DFT (PBEsol) predicts that ZnTe in P6422 has a lattice constant a of 4.266 Å and a lattice constant c of 9.575 Å.
DFT (r2SCAN) gives a (001) film of AgCuSn (about 13 Å thick) a density of states within about 0.2 eV of the Fermi level of 0.448 states/eV per atom.